DFT results

At the r2SCAN level, the (1 1 0) facet of CuAuSn intermetallic (I4/mmm, no. 139) shows a surface energy of 0.77 J/m².

At the r2SCAN level, the (1 1 2) facet of Zr₂Zn intermetallic (I4/mmm, no. 139) shows a surface energy of 1.81 J/m².

According to r2SCAN, CrP₂O₇(1 2 1̄) surface (P2₁, no. 4) (remark: may be polar) has a surface energy of 0.83 J/m².

According to PBEsol, the (0 0 1) facet of MnPd₃Zn₁₂ intermetallic (P4/mmm, no. 123) has a surface energy of 1.42 J/m².

At the r2SCAN level, the (1 2 1) facet of lithium silver oxide (LiAg₃O₂) (Ibam, no. 72) (remark: may be polar) shows a surface energy of 0.89 J/m².

At the r2SCAN level, the (1 0 1) facet of kyanite (Al₂SiO₅) (P1̄, no. 2) shows a surface energy of 1.47 J/m².

At the r²SCAN+U level, the (101̄1) facet of cesium chromium fluoride (CsCrF₄) (P6̄2m, no. 189) shows a surface energy of 0.47 J/m².

According to r²SCAN+rVV10, cubic CsSnCl₃(3 1 0) surface has a surface energy of 0.17 J/m².

At the r2SCAN level, the (013) surface of TaFeP (Pnma) (no spin) shows a surface energy of 2.58 J/m².

According to r²SCAN+U, cubic HfV₂O₇(1 0 0) surface (Pa3̄, no. 205) has a surface energy of 0.56 J/m².

According to r²SCAN+rVV10, the (0001) surface of NdOsCl (P-3m1) has a surface energy of 0.11 J/m².

According to r2SCAN, the (1 1 1) facet of niobium cobalt silicide (Nb₄CoSi) (P4/mcc, no. 124) (treated as non-magnetic) has a surface energy of 2.69 J/m².

According to r2SCAN, the (0 0 1) facet of barium nickel arsenide (BaNi₈As₄) (I4/m, no. 87) (treated as non-magnetic) has a surface energy of 1.18 J/m².

At the r²SCAN+rVV10 level, wurtzite CdSe(213̄0) surface (P6₃mc, no. 186) shows a surface energy of 0.44 J/m².

At the r2SCAN level, the (0 0 1) facet of lanthanum nickel germanide (La₃Ni₂Ge₂) (Immm, no. 71) (treated as non-magnetic) shows a surface energy of 0.56 J/m².

At the r2SCAN level, the (1 1 1) facet of yttrium thorium silicide (YTh₂Si₂) (P4/mbm, no. 127) shows a surface energy of 1.41 J/m².

According to r2SCAN, thortveitite-type In₂Ge₂O₇(1 3 2) surface has a surface energy of 1.18 J/m².

According to r2SCAN, the (1 1 0) facet of iron cobalt silicide (Fe₁₄CoSi) (Cmmm, no. 65) has a surface energy of 2.53 J/m².

According to r2SCAN, the (1 0 1) facet of FeCo₄Al intermetallic (C2/m, no. 12) has a surface energy of 2.38 J/m².

According to r2SCAN, the (01-12) surface of α-Ga2O3 (R-3c) has a surface energy of 1.54 J/m².

According to r²SCAN+rVV10, the (0 1 0) facet of NdTiBi₃ intermetallic (Pbcm, no. 57) has a surface energy of 0.78 J/m².

At the r²SCAN+rVV10 level, the (1 3 0) facet of barium calcium magnesium arsenide (BaCaMgAs₂) (Cmc2₁, no. 36) shows a surface energy of 0.82 J/m².

According to r2SCAN, the (0 0 1) facet of cerium hafnium oxide (CeHf₇O₁₆) (P1, no. 1) has a surface energy of 1.51 J/m².

At the r²SCAN+rVV10 level, the (100) surface of C18H10O3NSF5 (P21) shows a surface energy of 0.15 J/m².

According to r2SCAN, the (100) surface of HfTa3Si2 (Fmm2) has a surface energy of 2.63 J/m².

At the r2SCAN level, full-Heusler Co₂FeSn(1 1 0) surface shows a surface energy of 1.72 J/m².

At the r²SCAN+rVV10 level, the (1 0 1̄) facet of barium tin sulfide (BaSn₃S₄) (P2₁/m, no. 11) shows a surface energy of 0.42 J/m².

According to r²SCAN+rVV10, C₁₂H₇O₃F(0 0 1) surface (P1̄, no. 2) has a surface energy of 0.15 J/m².

At the r2SCAN level, the (112̄3) facet of lithium magnesium hydride (LiMgH₃) (R3c, no. 161) shows a surface energy of 0.64 J/m².

At the r2SCAN level, the (0 1 0) facet of scandium niobium oxide (ScNb₂O₆) (P2₁/c, no. 14) shows a surface energy of 0.97 J/m².

According to r2SCAN, the (1 0 4) facet of BaPd₂InSn intermetallic (P4/nmm, no. 129) has a surface energy of 0.77 J/m².

At the r2SCAN level, CaGeN(2 2 1̄) surface (C2/m, no. 12) shows a surface energy of 0.52 J/m².